Q: What does r2SCAN give for titanium vanadium oxide (TiVO4) (Cm)?
A: The a is 12.08 Å, the cell length b is 3.743 Å, the c is 6.463 Å, the mass per unit volume is 3.858 g/cc, the average nearest-neighbour interatomic distance is 1.820 Å and the conventional unit-cell parameter β is 106.4 °.

Task: estimate the PBEsol result for Ti incorporated on the Ta sublattice (TiTa) in Ta-Cd compound TaCd3 (P4/mmm) (doped at 1 in 8, biaxially strained by +0.5% in the (001) plane).
Answer: a 4.237 Å, c 4.196 Å, mean distance between the dopant and its 12 nearest neighbours 2.980 Å and lattice volume change on a per-atom basis 0.034 %

Task: estimate the PBE result for InN (I4/mmm) (under -0.75% of biaxial strain in the (001) plane).
Answer: a 3.304 Å and c 4.741 Å

Task: estimate the PBEsol result for a 2D form of magnesium zinc bromide (MgZnBr4).
Answer: a 3.761 Å, cell length b 6.523 Å, average nearest-neighbour interatomic distance 2.619 Å, vertical distance between the top and bottom atoms 3.001 Å and Br–neighbour distance averaged over the 3 closest atoms 2.634 Å

Task: estimate the PBEsol result for W substituting for Ti (site 4 of 4) in Ti4Nb2C3N3 (Pm) (25% W).
Answer: a 5.289 Å, cell length b 3.049 Å, c 7.502 Å, mean distance between the dopant and its 6 nearest neighbours 2.156 Å and lattice volume change on a per-atom basis 0.629 %

Q: What does PBE+D3(BJ) give for Cd incorporated on the Ti sublattice (CdTi) in alpha-titanous chloride (doped with 25% cadmium)?
A: The a is 6.176 Å, the c is 17.46 Å, the mean distance between the dopant and its 6 nearest neighbours is 2.604 Å and the lattice volume change on a per-atom basis is 6.626 %.

Task: estimate the PBE result for Cl incorporated on the Br sublattice (ClBr) in cesium potassium bromide (CsK3Br4) (Im-3m) (1 of 16 replaced).
Answer: a 8.269 Å, mean distance between the dopant and its 8 nearest neighbours 3.532 Å and lattice volume change on a per-atom basis -0.816 %

Task: estimate the PBE+D3(BJ) result for Cl incorporated on the S sublattice (ClS) in Ga4Te2SeS (P3m1) (1 of 4 replaced).
Answer: a 3.929 Å, c 16.05 Å, mean distance between the dopant and its 3 nearest neighbours 2.687 Å and lattice volume change on a per-atom basis 1.327 %

Q: What does PBEsol give for the Mg-La-Al compound MgLa6Al (P4/mmm)?
A: The a is 4.951 Å and the c is 9.898 Å.

Q: What does r2SCAN give for Cd incorporated on the Zn sublattice (CdZn) in defect chalcopyrite zinc gallium sulfide (1 of 5 replaced)?
A: The a is 5.354 Å, the c is 10.39 Å, the mean distance between the dopant and its 4 nearest neighbours is 2.522 Å and the lattice volume change on a per-atom basis is 1.780 %.

Task: estimate the r2SCAN result for Hg incorporated on the B sublattice (HgB) (site 2 of 2) in AlB3N4 (P-4m2) (doped with 16.7% mercury).
Answer: a 2.814 Å, c 8.167 Å, mean distance between the dopant and its 4 nearest neighbours 2.056 Å and lattice volume change on a per-atom basis 16.72 %

Task: estimate the r2SCAN result for CdZn2S3 (P3m1).
Answer: a 3.910 Å and c 9.702 Å